Computed values

When LaTiPd2 (P4/mmm, no. 123) (same cell size and shape as LaScPd2) is calculated with GGA-PBEsol, the N(E) within ~0.2 eV of E_F is 1.165 states/eV per atom, the orientationally averaged unscreened plasma frequency is 4.561 eV, the free-carrier plasma energy in the ab plane is 4.985 eV, the Drude plasma frequency for light polarized along c is 3.566 eV, the orientationally averaged ρλ figure of merit is 9.720 10⁻¹⁶ Ω m² and the (ρλ)_ab is 8.554 10⁻¹⁶ Ω m².
We ran HISS on Ni2AuSi (P4/mmm, no. 123) (same cell size and shape as Ni2AuGa) (remark: doubtful) and found that its N(E) within ~0.2 eV of E_F is 0.389 states/eV per atom and its maximum local spin moment is 0.067 μ_B.
When La2Ag2O5 (C2/m, no. 12) (under 2 GPa) is calculated with rev-vdW-DF2, the N(E) within ~0.2 eV of E_F is 0.280 states/eV per atom.
We ran BLYP on BaFeRhP2 (I-4m2, no. 119) (-0.5% strain applied along the [001] axis) and found that its N(E) within ~0.2 eV of E_F is 0.435 states/eV per atom.
When VAl (Cmcm, no. 63) is calculated with MGGAC, the N(E) within ~0.2 eV of E_F is 0.534 states/eV per atom and the mean carrier speed at the Fermi energy is 3.240 10⁵ m/s.
When D019 WCo3 (P63/mmc, no. 194) (-1% equibiaxial strain in (0001)) is calculated with HSE, the N(E) within ~0.2 eV of E_F is 0.220 states/eV per atom, the spin polarisation of the electronic states near the Fermi level is -23.92 % and the maximum local spin moment is 1.165 μ_B.
We ran HISS on BaAg3Pb (I4mm, no. 107) and found that its N(E) within ~0.2 eV of E_F is 0.373 states/eV per atom.
We ran LDA on PdAuZn (I4mm, no. 107) and found that its N(E) within ~0.2 eV of E_F is 0.314 states/eV per atom and its mean carrier speed at the Fermi energy is 8.348 10⁵ m/s.
We ran WC on CaIrRh (Imma, no. 74) (same cell size and shape as SrIrRh) and found that its N(E) within ~0.2 eV of E_F is 1.070 states/eV per atom.
When NiAs-type scandium monotelluride (+2% strain applied along the [1-100] axis) is calculated with v2-sregTM, the N(E) within ~0.2 eV of E_F is 0.837 states/eV per atom.
When HfZrSe2Te2 (P-3m1, no. 164) (+0.5% equibiaxial strain in (0001)) is calculated with rVV10, the N(E) within ~0.2 eV of E_F is 0.265 states/eV per atom, the ΔE vs. the undeformed cell is 0.419 meV per atom and the average in-plane normal stress (+ tensile, − compressive) is 0.505 GPa.
We ran GGA-PBEsol on MoSi2-type Au2Al (+1% equibiaxial strain in (001)) and found that its N(E) within ~0.2 eV of E_F is 0.249 states/eV per atom, its mean carrier speed at the Fermi energy is 11.34 10⁵ m/s, its ΔE vs. the undeformed cell is 1.458 meV per atom and its average in-plane normal stress (+ tensile, − compressive) is 1.443 GPa.
When Hf2ZrCN2 (P3m1) (+3% uniaxial strain along [11-20]) is calculated with r²SCAN, the N(E) within ~0.2 eV of E_F is 0.259 states/eV per atom, the ΔE vs. the undeformed cell is 13.77 meV per atom and the uniaxial stress (+ tensile, − compressive) is 12.00 GPa.
When SrNi2Si2 (I4/mmm, no. 139) is calculated with GGA-PBEsol, the N(E) within ~0.2 eV of E_F is 0.611 states/eV per atom, the Voigt–Reuss–Hill shear modulus is 54.45 GPa, the E_Hill is 136.0 GPa, the stiffness matrix element C11 is 196.8 GPa, the stiffness matrix element C12 is 44.20 GPa and the stiffness matrix element C13 is 61.21 GPa.
When 1T-TiS2 (P-3m1) (+3.6% shear strain between [1-100] and [11-20]) is calculated with GFN1-xTB (tight binding), the N(E) within ~0.2 eV of E_F is 1.656 states/eV per atom, the mean carrier speed at the Fermi energy is 0.493 10⁵ m/s, the ΔE vs. the undeformed cell is 3.203 meV per atom and the shearing stress is 1.639 GPa.
We ran r2SCAN+rVV10 on Ni4AuSn3 (P4/mmm, no. 123) and found that its N(E) within ~0.2 eV of E_F is 0.411 states/eV per atom.